When the (221) surface of Si(CN2)2 (Pn-3m) is calculated with r2SCAN (remark: may be polar), the surface energy is 1.23 J/m2.
We ran r2SCAN on the Nb₃V (310) surface (Cmcm) and found that its surface energy is 2.32 J/m2.
We ran r2SCAN on the GeIn₂Te₄ (100) surface (I-4) and found that its surface energy is 0.19 J/m2.
When the Sb₂SnTe₄ (10-17) surface (R3m) is calculated with r2SCAN+rVV10, the surface energy is 0.40 J/m2.